DFT results

Within optB88-vdW, Ge₂SSe₃Sn₂ in Pm, monoclinic is found to have a computed energy band gap of 0.9 eV.
Within DFT-PBE, Cr₃Ge in Pm-3m, cubic (-1.5% biaxial strain in the (111) plane) is found to have a computed energy band gap of 0.0 eV. When unstrained Cr3Ge (A15, Pm-3n) is measured, the band gap is 0 eV (a metal, no gap).